According to r2SCAN, Sn substituting for Ga at the As core of a 30° Shockley partial in GaAs [F-43m] (Burgers vector 1/6⟨112⟩, line along ⟨110⟩, glide plane (111), core structure: glide set, with its core atoms paired along the line, one defect per 16.0 Å of line) has a distance between tin and its closest atom in the bulk, charge +1 of 2.60 Å and a Löwdin partial charge of Sn in the bulk for the +1 charge state of 0.50 e.